Relaxed structures from a DFT study of the reaction Cu(dmap)2* → Cu(dmap)* + dmap* on Al-terminated θ-CuAl2(001) precovered with 5.5 C2H5 per nm²

They can include metastable forms and reference structures, such as a clean host or a free molecule. Learned potentials proposed many of the starting structures, and made any amorphous part.

A slab (Al80C20Cu30H50), relaxed in rev-vdW-DF2 with the first 60 atoms held:
180
Lattice="13.5152 0 0 0 13.5152 0 0 0 27.5" pbc="T T F"
Al 2.275 0.068 6
Al 5.474 0.428 6
Al 13.447 2.275 6
Al 3.131 2.635 6
Al 7.681 2.771 6
Al 10.88 3.131 6
Al 5.338 4.978 6
Al 8.537 5.338 6
Al 13.087 5.474 6
Al 2.771 5.834 6
Al 10.744 7.681 6
Al 0.428 8.041 6
Al 4.978 8.177 6
Al 8.177 8.537 6
Al 2.635 10.384 6
Al 5.834 10.744 6
Al 10.384 10.88 6
Al 0.068 11.24 6
Al 8.041 13.087 6
Al 11.24 13.447 6
Cu 0 0 7.218
Cu 9.461 1.352 7.218
Cu 5.406 2.703 7.218
Cu 1.352 4.055 7.218
Cu 10.812 5.406 7.218
Cu 6.758 6.758 7.218
Cu 2.703 8.109 7.218
Cu 12.164 9.461 7.218
Cu 8.109 10.812 7.218
Cu 4.055 12.164 7.218
Al 3.987 0.924 8.435
Al 7.186 1.284 8.435
Al 11.736 1.419 8.435
Al 1.419 1.779 8.435
Al 9.393 3.627 8.435
Al 12.591 3.987 8.435
Al 3.627 4.122 8.435
Al 6.826 4.482 8.435
Al 1.284 6.33 8.435
Al 4.482 6.69 8.435
Al 9.033 6.826 8.435
Al 12.232 7.186 8.435
Al 6.69 9.033 8.435
Al 9.889 9.393 8.435
Al 0.924 9.529 8.435
Al 4.122 9.889 8.435
Al 12.096 11.736 8.435
Al 1.779 12.096 8.435
Al 6.33 12.232 8.435
Al 9.529 12.591 8.435
Cu 0 0 9.653
Cu 9.461 1.352 9.653
Cu 5.406 2.703 9.653
Cu 1.352 4.055 9.653
Cu 10.812 5.406 9.653
Cu 6.758 6.758 9.653
Cu 2.703 8.109 9.653
Cu 12.164 9.461 9.653
Cu 8.109 10.812 9.653
Cu 4.055 12.164 9.653
Al 2.315 0.076 10.737
Al 13.162 5.578 10.69
Al 5.846 10.691 10.739
Al 11.213 13.398 10.724
Al 5.518 0.424 10.82
Al 13.467 2.271 10.814
Al 3.169 2.657 10.815
Al 10.899 3.092 10.823
Al 5.248 4.997 10.839
Al 8.476 5.272 10.761
Al 10.672 7.702 10.752
Al 4.934 8.127 10.842
Al 10.376 10.888 10.775
Al 7.626 2.674 10.909
Al 0.49 8.13 10.895
Al 8.094 8.56 10.908
Al 2.649 10.393 10.929
Al 0.133 11.23 10.899
Al 8.09 13.08 10.855
Al 2.754 5.88 11.026
Cu 10.803 5.331 12.078
Cu 12.201 9.461 12.103
Cu 8.126 10.797 12.148
Cu 4.127 12.169 12.101
Cu 0.039 13.487 12.1
Cu 9.449 1.321 12.158
Cu 5.398 2.632 12.19
Cu 1.43 4.031 12.178
Cu 6.724 6.796 12.155
Cu 2.653 8.158 12.295
Al 1.705 1.634 12.893
Al 12.639 3.943 12.939
Al 12.329 7.001 12.884
Al 11.838 11.825 12.928
Al 11.751 1.378 12.966
Al 9.22 3.697 12.969
Al 9.087 6.833 13.008
Al 9.94 9.326 13.017
Al 4.524 9.909 12.987
Al 6.471 12.421 12.965
Al 6.751 4.526 13.083
Al 2.025 12.483 13.32
Al 4.368 0.715 13.547
Al 3.563 3.584 13.532
Al 1.383 6.138 13.54
Al 4.696 7.252 13.505
Al 9.302 12.668 13.538
Al 7.34 1.532 13.582
Al 0.555 8.828 13.699
Al 7.063 8.996 13.667
C 12.1 2.638 14.679
H 0.437 11.486 14.879
H 11.081 2.296 14.954
H 11.996 3.709 14.973
C 1.495 11.727 15.084
H 2.006 10.754 15.194
H 12.596 10.009 15.341
H 13.148 0.883 15.445
H 0.641 2.338 15.383
C 4.515 0.361 15.533
C 3.356 3.469 15.539
C 4.591 7.222 15.507
H 12.458 8.28 15.539
C 13.198 9.104 15.54
H 8.845 9.173 15.488
C 9.235 12.432 15.548
C 7.443 2.014 15.55
C 13.137 1.973 15.588
C 1.35 6.185 15.559
H 2.889 8.591 15.636
C 7.802 8.81 15.568
H 4.565 11.686 15.568
H 3.148 2.399 15.688
H 6.657 2.77 15.704
H 9.127 3.416 15.678
H 2.397 3.964 15.738
H 12.695 5.855 15.715
H 7.91 7.722 15.748
H 8.812 11.423 15.685
H 6.164 12.444 15.675
H 4.079 6.304 15.815
H 1.377 7.255 15.793
H 3.483 0.445 15.904
H 5.621 7.137 15.894
H 4.447 9.368 15.922
H 11.306 11.802 15.906
H 5.061 1.196 15.989
H 2.263 5.779 16.01
C 5.109 12.548 15.989
H 8.505 13.125 15.992
H 7.103 1.118 16.095
H 9.533 1.737 16.125
H 5.285 4.445 16.069
C 3.878 8.441 16.095
H 11.033 0.012 16.183
C 8.745 2.504 16.176
H 0.175 4.465 16.216
C 0.12 5.564 16.221
H 1.421 0.063 16.294
C 10.571 12.531 16.288
C 1.561 12.495 16.414
C 4.434 3.924 16.539
H 6.895 10.533 16.591
H 12.924 2.167 16.653
C 7.142 9.478 16.779
C 0.318 9.202 16.928
H 2.528 12.346 16.914
H 1.186 9.873 16.958
H 4.853 3.069 17.09
H 6.214 8.973 17.074
H 0.78 12.146 17.11
H 5.098 12.435 17.089
H 8.617 2.762 17.242
H 3.72 8.349 17.185
H 4.024 4.616 17.292
H 0.018 5.871 17.277
H 0.652 8.225 17.302
H 10.459 12.341 17.37
H 7.813 9.456 17.654
H 13.102 9.587 17.66
